Within HSEsol, CuAgSb2 [Pm] (remark: doubtful: it includes the strain energy of another functional's geometry) is found to have an energy of mixing from AgSb and CuSb in the Cmcm structure of 28.03 meV/atom.